DFT results

At the rev-vdW-DF2 level, NH3* → NH2* + H* on Mo(110) precovered with 12.5 CO/nm² (supercell area of 1.12 nm²) (remark: this method missed its lab check on clean surfaces' barriers; the products may have a lower form, or attract) shows a transition-state energy relative to the separately adsorbed products of 0.87 eV.